First-principles data

ZnCaO2 in C2/m, monoclinic / GGA-PBEsol / incompressibility: 126 GPa
HgZnTe2 in R3m / PET-OMat-S+D3(BJ) (machine-learned potential) / incompressibility: 43 GPa
YGa5N6 in Cm, monoclinic / PET-OMat-S (machine-learned potential) / incompressibility: 147 GPa
PbGe3 in P-4m2 / GGA-PBE / incompressibility: 44 GPa
wurtzite magnesia / SevenNet-0 (machine-learned potential) / incompressibility: 109 GPa [experiment: MgO (Fm-3m): bulk modulus = 159.9 GPa]
GaAlIn2O6 in Cm, monoclinic / MACE-MPA-0 (machine-learned potential) / incompressibility: 132 GPa
Al8Se5S3 in Cm, monoclinic / PET-OMat-S+D3(BJ) (machine-learned potential) / incompressibility: 29 GPa
Zn2PBr in R3m, rhombohedral / PET-MAD-S 1.6+D3(BJ) (machine-learned potential) / incompressibility: 40 GPa
Ta5AlSiC3 in R3m / SevenNet-l3i5 (machine-learned potential) / incompressibility: 197 GPa
ZrSiO4 in F-43m / LDA / incompressibility: 111 GPa [experiment: ZrSiO4 (zircon, I41/amd): bulk modulus = 225 GPa]
SnSi7 in P-43m, cubic / r²SCAN / incompressibility: 87 GPa
Nb3V2CN4 in Amm2 / PET-MAD-S 1.6 (machine-learned potential) / incompressibility: 266 GPa
sulphur in P3121, trigonal / GGA-PBE / incompressibility: 6 GPa [experiment: S (orthorhombic, Fddd): bulk modulus = 7.7 GPa]
Ag2FI in R-3m / PET-MAD-S 1.6 (machine-learned potential) (remark: doubtful: it relaxed to a cell whose proportions differ from the given one's by over 8%) / incompressibility: 50 GPa
Hf3SrBa2O9 in P4/mmm, tetragonal / SevenNet-0 (machine-learned potential) / incompressibility: 164 GPa
NbTaN2 in P-6, hexagonal / PET-OMat-S (machine-learned potential) / incompressibility: 300 GPa